First-principles data

## Te3SeO8 in Ama2
r2SCAN+D3(BJ) results
formation energy from the elements: -1.0 eV atom⁻¹